{"formula": "Ni₂PdGa", "sg": "P4/mmm", "xc": "r2SCAN + SOC", "magnetocrystalline anisotropy K [MJ/m³]": -0.20, "magnetocrystalline anisotropy energy [meV per magnetic atom]": -0.031}
{"formula": "C₁₂H₈MnN₂O₄", "sg": "C2/c", "xc": "r2SCAN + SOC", "magnetocrystalline anisotropy K [MJ/m³]": 0.0013, "magnetocrystalline anisotropy energy [meV per magnetic atom]": 0.0021}
{"formula": "MnCu₃Zn₁₂", "sg": "P4/mmm", "xc": "r2SCAN + SOC", "magnetocrystalline anisotropy K [MJ/m³]": 0.036, "magnetocrystalline anisotropy energy [meV per magnetic atom]": 0.048}
{"formula": "BaPdRhO₆", "sg": "P312", "xc": "r2SCAN + SOC", "magnetocrystalline anisotropy K [MJ/m³]": 3.99, "magnetocrystalline anisotropy energy [meV per magnetic atom]": 3.4}
{"formula": "MnRhPd₁₄", "sg": "Amm2", "xc": "r2SCAN + SOC", "magnetocrystalline anisotropy K [MJ/m³]": 0.21, "magnetocrystalline anisotropy energy [meV per magnetic atom]": 0.16}
{"formula": "CsCl-type ScCo", "xc": "r2SCAN + SOC", "magnetocrystalline anisotropy K [MJ/m³]": -0.55, "magnetocrystalline anisotropy energy [meV per magnetic atom]": -0.11}
{"formula": "Mn₄CrSe₈", "sg": "R-3m", "xc": "r2SCAN + SOC", "magnetocrystalline anisotropy K [MJ/m³]": 0.063, "magnetocrystalline anisotropy energy [meV per magnetic atom]": 0.022, "anisotropy field [T]": 0.21, "dimensionless magnetic hardness (κ)": 0.37, "upper limit of the energy product [kJ/m³]": 91}
{"formula": "CoPd₉Pt₂", "sg": "P4/mmm", "xc": "r2SCAN + SOC", "magnetocrystalline anisotropy K [MJ/m³]": -1.29, "magnetocrystalline anisotropy energy [meV per magnetic atom]": -1.4}